DFT results

rev-vdW-DF2 run on AlCl3 adsorbed on Al-terminated θ-CuAl2(001) precovered with 3.8 (Cp) per nm², slab cell with a surface area of 1.83 nm² (remark: the surface itself rearranges; the search may have missed a lower arrangement of the layer) finished: max. Al-Cl bond length (adsorbate) = 2.16 angstrom